{"formula": "gallium nitride GaN", "case": "Be replacing Ga adjacent to a Ga monovacancy, q = -2, S = 1, approximate C1 symmetry", "xc": "DFT-HSE06", "N↑ − N↓ summed over all Be atoms [electrons]": -0.01, "N↑ − N↓ summed over all Ga atoms [electrons]": -0.02, "N↑ − N↓ summed over all N atoms [electrons]": 2.02}